Within DFT-LDA, Ba2O9SrTi3 [P4mm, No. 99] (+1.6% biaxial strain in the (001) plane) is found to have a cell parameter a of 3.974 Å, a length of lattice vector c of 11.63 Å, a ρ of 5.877 g/cc, a mean nearest-neighbour (NN) spacing of 2.119 Å, a distance from oxygen to the closest atom in its first coordination shell of 1.893 Å and a longest O–X distance (X = first-shell neighbor) of 1.987 Å. An isolated sheet of Hf3S5Se was studied in rev-vdW-DF2, where its lowest ω_opt(Γ) (< 0 if imaginary) equals 45.74 cm-1. Within PBE+D3(BJ), ordered SnS1.5Se0.5 [Pmc2_1, No. 26] (+1.2% uniaxial strain along [010]) is found to have an E_strained − E_unstrained of 1.031 meV atom⁻¹ and a uniaxial stress (tension positive) of 1.227 GPa. Within PBEsol+D3(BJ), ordered Mg0.4Cd0.6S0.2Te0.8 [Cm, No. 8] (remark: doubtful: it includes the strain energy of another functional's geometry) is found to have an E_form of -0.53 eV per atom. Within DFT-LDA, Co4Fe3Ni4Pt [Pmm2, No. 25] is found to have an average volume per atom of 10.7 Å3/atom. ordered CdSe0.25Te0.75 [P1, No. 1] (Cm order with 42% unlike pairs) was studied in DFT (PBEsol), where its cell parameter a equals 4.519 Å, its unit-cell parameter b equals 7.818 Å, its length of lattice vector c equals 8.666 Å, its ρ equals 5.790 g/cc and its mean nearest-neighbour (NN) spacing equals 2.728 Å. Within DFT (PBEsol), RbYCr2O6 [P4/mmm] is found to have a magnetization M of 0.40 Bohr magnetons per atom. high quartz (silica) (+1.5% biaxial strain in the (0001) plane) was studied in non-SCC DFTB (tight binding), where its E_strained − E_unstrained equals 2.514 meV atom⁻¹ and its mean in-plane stress σ∥ (positive = tensile) equals 2.069 GPa. Within DFT (PBEsol), SnSi2Ge3 [P3m1] (+2.4% uniaxial strain along [1-100]) is found to have an average volume per atom of 24.0 Å3/atom. Al5GaN6 [P31m, No. 157] (-4.5% uniaxial strain along [0001]) was studied in PET-OMat-S (machine-learned potential), where its average volume per atom equals 10.5 Å3/atom. magnesium antimonate [Cmmm, No. 65] was studied in r2SCAN meta-GGA, where its CBM effective mass equals 0.28 m₀. Within SevenNet-0 (machine-learned potential), Cu3Mn3PSb2 [P3m1] is found to have an average volume per atom of 17.7 Å3/atom.